{"compound": "NiCu2Sn4", "space_group": "R-3m", "method": "HSE12s", "DOS within ~0.2 eV of E_F [states/eV per atom]": 0.312}
{"compound": "MgScNi", "space_group": "P4/mmm", "method": "r2SCAN", "DOS within ~0.2 eV of E_F [states/eV per atom]": 0.647}